First-principles data

Co7Mn (Fm-3m) was studied in DFT-LDA (remark: doubtful), where its enthalpy of formation equals 0.03 eV/atom. CMo2N2Zr (P3m1) was studied in OFR2, where its enthalpy of formation equals -0.67 eV/atom. Within HSE, C3MoSi2 (P63mc) is found to have an enthalpy of formation of 0.13 eV/atom. Al2As3Ga4P3 (P-4m2) was studied in r²SCAN, where its enthalpy of formation equals -0.55 eV/atom. CInTi2Y (P4/mmm) was studied in HSE, where its enthalpy of formation equals -0.50 eV/atom. CRuTiV (P-3m1) was studied in HSE (remark: doubtful: it includes the strain energy of another functional's geometry), where its enthalpy of formation equals -0.59 eV/atom. AgCaPSr (F-43m) was studied in r²SCAN, where its enthalpy of formation equals -0.72 eV/atom. tungsten(VI) sulfide (P6/mmm) was studied in r²SCAN, where its enthalpy of formation equals -0.12 eV/atom. Ti3NbC4 (R-3m) was studied in optB88-vdW, where its enthalpy of formation equals -0.92 eV/atom. Within r2SCAN-L, C2SiTi (R3m) is found to have an enthalpy of formation of -0.20 eV/atom. CsF4TlZn (I4mm) was studied in WC, where its enthalpy of formation equals -2.26 eV/atom. Within r²SCAN, Ag2AuIn (I-4m2) is found to have an enthalpy of formation of -0.12 eV/atom. Within GAM, CPbSi (Cm) is found to have an enthalpy of formation of 0.71 eV/atom. AsP2Pb2SbZn2 (C2) was studied in DFT-LDA (remark: doubtful: it includes the strain energy of another functional's geometry), where its enthalpy of formation equals 0.07 eV/atom. Within SG4, α-tungsten diphosphide is found to have an enthalpy of formation of -0.51 eV/atom. Within AM05, HfZrCr2Mo2 (Imm2) is found to have an enthalpy of formation of -0.09 eV/atom.